First-principles data

Within DFT-r2SCAN, the (11-23) Na2S surface (P63/mmc, no. 194) (remark: perhaps lowered by a distortion) is found to have a surface energy γ of 0.39 J/m².
Within DFT-r2SCAN, the (101) surface of Zn2GeS4 (I-42m) is found to have a surface energy γ of 0.38 J/m².
Within r2SCAN+rVV10, the (110) P surface (C2/m, no. 12) is found to have a surface energy γ of 0.14 J/m².
Within DFT-r2SCAN, the (011) orthorhombic Fe3B surface is found to have a surface energy γ of 2.60 J/m².
Within DFT-r2SCAN, the (221) surface of YAl (Pm-3m) (remark: perhaps lowered by a distortion) is found to have a surface energy γ of 1.26 J/m².
the (20-1) Ru2O5 surface (C2/c, no. 15) was studied in DFT-r2SCAN, where its surface energy γ equals 1.09 J/m².
The (001) surface of HfCu4Si2 (P42/mnm) was studied in DFT-r2SCAN, where its surface energy γ equals 1.83 J/m².
Within DFT-r2SCAN, the (10-14) surface of GdZnSn (P63/mmc) is found to have a surface energy γ of 1.03 J/m².
the (0001) δ-Al3Ni2 surface (spin-unpolarized) was studied in DFT-r2SCAN, where its surface energy γ equals 1.86 J/m².
The (0001) surface of Zr5CuSb3 (P63/mcm) was studied in DFT-r2SCAN, where its surface energy γ equals 1.47 J/m².
Within DFT-r2SCAN, the (0001) Bi3CuZr5 surface (P63/mcm, no. 193) is found to have a surface energy γ of 1.29 J/m².
Within DFT-r2SCAN, the (111) Au surface (Fm-3m, no. 225) is found to have a surface energy γ of 0.87 J/m². When Au (Fm-3m) is measured, the mean surface energy is 1.41 J/m² (at melting point, in vacuum, zero creep).